Simulation summary

| Formula | System | Functional | Remark | Energy relative to the average O site (charge +2) [eV] |
|---|---|---|---|---|
| a-InGaZnO4 containing one V_O (cooling rate = 270 K/ps) | mean across O sites with 3 Ga in the first coordination shell | r²SCAN | a learned potential made the glass; not checked against measurements | -0.18 |